First-principles data

Within PW91, Na₃NbO₈ (I4̄2m, No. 121) (+2% biaxial strain in the (001) plane, other dimensions held) is found to have a me* of 2.46 m0. Ca₂ZrTiO₆ (P4/mmm, No. 123) was studied in GGA-PBE, where its me* equals 0.59 m0. Within revTPSS, MnH₂O₂ (P3̄m1, No. 164) (on the lattice of MgH2O2) is found to have a me* of 0.38 m0. Within GGA-PBE, YLuSi₂O₇ (C2, No. 5) (+1.6% biaxial strain in the (001) plane) is found to have a me* of 0.50 m0.